ordered In0.5Ga1.5O3 in Cm, H in an interstitial position by the study of a defect (r²SCAN, against HSE06's band edges) => defect's formation energy in mid-gap, under the growth that favours it -0.51 eV